Crystal, Symmetry, Case, Method, Result
SiO2 (silica), No. 152, "α-quartz structure, in biaxial tension in (10-10), equal strains in the plane, free along its normal", r²SCAN, perpendicular strain ε_⊥ at an in-plane biaxial strain of 6.2% -0.8 %; perpendicular strain ε_⊥ at an in-plane biaxial strain of 6.5% -1.1 %; perpendicular strain ε_⊥ at an in-plane biaxial strain of 7% -1.6 %; perpendicular strain ε_⊥ at an in-plane biaxial strain of 8% -2.6 %; perpendicular strain ε_⊥ at an in-plane biaxial strain of 10% -4.6 %; perpendicular strain ε_⊥ at an in-plane biaxial strain of 12% -6.7 %
C, Fd-3m, "under a constant hydrostatic tension of 2 GPa, in shear on (111) along [11-2], other stresses relaxed, stress and strain counted from the hydrostatic state", r²SCAN, strain along the plane normal under 21% shear 1.6 %; strain along the plane normal under 24.5% shear 2.0 %; strain along the plane normal under 28% shear 2.5 %; strain along the plane normal under 30.2% shear 2.8 %; strain along the plane normal under 31.5% shear 2.9 %; strain along the plane normal under 32.4% shear 3.0 %
Si (silicon), No. 227, "ordered alloy with As substituting for 1 of 8 Si atoms, neutral Si7As cell of symmetry P-43m, in shear on (111) along [11-2], other stresses relaxed", r²SCAN, strain along the plane normal under 1.4% shear 0.0 %; strain along the plane normal under 3.5% shear 0.2 %; strain along the plane normal under 7% shear 0.6 %; strain along the plane normal under 10.5% shear 0.9 %; strain along the plane normal under 14% shear 1.2 %; strain along the plane normal under 17.5% shear 1.3 %
InP (indium phosphide), No. 216, "in biaxial tension in (110), equal strains in the plane, free along its normal", r²SCAN, perpendicular strain ε_⊥ at an in-plane biaxial strain of 12% -4.8 %; perpendicular strain ε_⊥ at an in-plane biaxial strain of 14% -5.1 %; perpendicular strain ε_⊥ at an in-plane biaxial strain of 16% -5.2 %; perpendicular strain ε_⊥ at an in-plane biaxial strain of 18% -5.4 %; perpendicular strain ε_⊥ at an in-plane biaxial strain of 20% -5.4 %
GaN (gallium nitride), No. 186, "wurtzite structure, under a constant hydrostatic pressure of 4 GPa, in shear on (0001) along [1-100], other stresses relaxed, stress and strain counted from the hydrostatic state", r²SCAN, strain along the plane normal under 1.4% shear 0.0 %; strain along the plane normal under 3.5% shear 0.0 %; strain along the plane normal under 7% shear 0.1 %; strain along the plane normal under 10.5% shear 0.2 %; strain along the plane normal under 14% shear 0.3 %; strain along the plane normal under 17.5% shear 0.4 %
Ge, Fd-3m, "in shear on (001) along [100], other stresses relaxed", r²SCAN, strain along the plane normal under 1.4% shear 0.0 %; strain along the plane normal under 3.5% shear 0.1 %; strain along the plane normal under 7% shear 0.5 %; strain along the plane normal under 10.5% shear 1.0 %; strain along the plane normal under 14% shear 1.7 %; strain along the plane normal under 17.5% shear 2.3 %